[B2GP-PLYP-D3(BJ)//ωB97X-D3(BJ)] dissociative attachment process e + LaCl3(PH3) → Cl + LaCl2(PH3)⁻ in the gas phase (remark: not checked against measurements; a ground state's spin is unsure): thermochemical threshold at 0 K = 4.55 eV
[PBE0-D3(BJ)//ωB97X-D3(BJ)] dissociative attachment process e + OsCl3 → Cl⁻ + OsCl2 in the gas phase (remark: not checked against measurements): thermochemical threshold at 0 K = -0.27 eV
[ωB97M-V//ωB97X-D3(BJ)] gas-phase dissociative electron attachment e⁻ + Mo(EtCp)(CO)(NO) → Mo(EtCp)(NO)⁻ + CO (remark: not checked against measurements; far from the other functionals; the double hybrid and the other functionals disagree): thermochemical threshold at 0 K = 0.63 eV
[B2GP-PLYP-D3(BJ)//ωB97X-D3(BJ)] gas-phase dissociative electron attachment e⁻ + In(OEt)3 → In(OEt)2 + OEt⁻ (remark: not checked against measurements): thermochemical threshold at 0 K = 1.35 eV
[PBE0-D3(BJ)//ωB97X-D3(BJ)] gas-phase ion-pair formation e⁻ + CH2=C=CH2 → CH2C≡CH⁺ + H⁻ + e⁻, parent molecule: allene (remark: not checked against measurements): thermochemical threshold at 0 K = 11.96 eV
[B2GP-PLYP-D3(BJ)//ωB97X-D3(BJ)] GaCl2⁻ + GeH3 channel of dissociative attachment to Ga(GeH3)Cl2 in the gas phase (remark: not checked against measurements): thermochemical threshold at 0 K = -0.13 eV
[B2GP-PLYP-D3(BJ)//ωB97X-D3(BJ)] dissociative attachment process e + ReO2Cl2 → Cl + ReO2Cl⁻ in the gas phase (remark: not checked against measurements): thermochemical threshold at 0 K = 0.93 eV
[B2GP-PLYP-D3(BJ)//ωB97X-D3(BJ)] the gas-phase dissociative electron attachment e⁻ + NiO2 → NiO⁻ + O (remark: not checked against measurements; a ground state's spin is unsure): thermochemical threshold at 0 K = 1.25 eV
[r2SCAN-D4//ωB97X-D3(BJ)] dissociative attachment process e + CrOF4 → O + CrF4⁻ in the gas phase (remark: not checked against measurements): thermochemical threshold at 0 K = -0.08 eV
[ωB97M-V//ωB97X-D3(BJ)] gas-phase electron-impact dissociative ionization e + ZnCl2(C2H4) → ZnCl(C2H4)⁺ + Cl + 2e (remark: not checked against measurements): thermochemical threshold at 0 K = 11.04 eV
[B2GP-PLYP-D3(BJ)//ωB97X-D3(BJ)] dissociative attachment process e + RuBr(CO)3 → Br⁻ + Ru(CO)3 in the gas phase (remark: not checked against measurements): thermochemical threshold at 0 K = -0.43 eV
[r2SCAN-D4//ωB97X-D3(BJ)] gas-phase dissociative electron attachment e⁻ + GeMe3(acac) → GeMe2(acac)⁻ (rearranged) + CH3, acac: acetylacetonato (remark: not checked against measurements): thermochemical threshold at 0 K = 0.92 eV
[B2GP-PLYP-D3(BJ)//ωB97X-D3(BJ)] gas-phase ion-pair formation e⁻ + Mo(iPrCp)H → MoH⁺ + iPrCp⁻ + e⁻ (remark: not checked against measurements; a ground state's spin is unsure): thermochemical threshold at 0 K = 9.16 eV
[PBE0-D3(BJ)//ωB97X-D3(BJ)] gas-phase dissociative ionization e⁻ + Ga(EtCp)Me2 → GaMe2⁺ + EtCp + 2 e⁻ (remark: not checked against measurements): thermochemical threshold at 0 K = 8.76 eV
[PBE0-D3(BJ)//ωB97X-D3(BJ)] gas-phase dissociative electron attachment e⁻ + MnCp(NH2) → MnCp + NH2⁻ (remark: not checked against measurements): thermochemical threshold at 0 K = 2.63 eV
[B2GP-PLYP-D3(BJ)//ωB97X-D3(BJ)] the gas-phase dissociative electron attachment e⁻ + TaEtCl → TaCl⁻ + C2H5 (remark: not checked against measurements; a ground state's spin is unsure): thermochemical threshold at 0 K = 2.11 eV
[PBE0-D3(BJ)//ωB97X-D3(BJ)] gas-phase dissociative ionization e⁻ + SiMe3(NiPr2) → SiMe2(NiPr2) + CH3⁺ + 2 e⁻ (remark: not checked against measurements): thermochemical threshold at 0 K = 13.68 eV
[PBE0-D3(BJ)//ωB97X-D3(BJ)] gas-phase electron-impact dissociative ionization e + CBr2I → CBrI⁺ + Br + 2e (remark: not checked against measurements): thermochemical threshold at 0 K = 10.89 eV
[ωB97M-V//ωB97X-D3(BJ)] the gas-phase ion-pair formation e⁻ + Mn(OAc)2 → Mn(OAc)⁺ + OAc⁻ + e⁻ (remark: not checked against measurements): thermochemical threshold at 0 K = 8.69 eV
[r2SCAN-D4//ωB97X-D3(BJ)] dissociative attachment process e + SbHBr2 → Br⁻ + SbHBr in the gas phase (remark: not checked against measurements): thermochemical threshold at 0 K = -0.57 eV
[B2GP-PLYP-D3(BJ)//ωB97X-D3(BJ)] gas-phase ion-pair dissociation e⁻ + CF2 → CF⁺ + F⁻ + e⁻ (remark: not checked against measurements): thermochemical threshold at 0 K = 11.07 eV
[r2SCAN-D4//ωB97X-D3(BJ)] gas-phase dissociative ionization e⁻ + MoO2Cl(OtBu) → MoO2(OtBu) + Cl⁺ + 2 e⁻ (remark: not checked against measurements): thermochemical threshold at 0 K = 17.51 eV
[r2SCAN-D4//ωB97X-D3(BJ)] the gas-phase dissociative ionization e⁻ + InCl2Br → InClBr⁺ + Cl + 2 e⁻ (remark: not checked against measurements): thermochemical threshold at 0 K = 11.66 eV
[B2GP-PLYP-D3(BJ)//ωB97X-D3(BJ)] the gas-phase dissociative ionization e⁻ + SiHF2Br → SiHFBr⁺ + F + 2 e⁻ (remark: not checked against measurements): thermochemical threshold at 0 K = 14.58 eV